DFT results

[DFT (PBEsol)] Cu2HgGeSSe3 (Cm) (remark: without LO-TO splitting): highest-frequency Γ mode without LO–TO splitting = 331 1/cm
[DFT (PBEsol)] TiNi₆Si₄ (P-6m2, No. 187): V/N = 11.7 Å3/atom
[PET-OMat-S+D3(BJ) (machine-learned potential)] HfSn₂S₆ (R-3, No. 148): second-order elastic constant C44 = 12.00 GPa, ν (Hill average) = 0.259
[r2SCAN meta-GGA] Mn₂FeZn (P4/mmm, No. 123) (remark: doubtful: the cell isn't fully relaxed): average DOS within approximately ±0.2 eV of the Fermi level = 0.696 states/eV per atom, mean Fermi velocity ⟨vF⟩ = 3.490 10⁵ m/s, spin polarisation near the Fermi level = -45.27 %, largest local magnetic moment (spin contribution) = 3.436 Bohr magnetons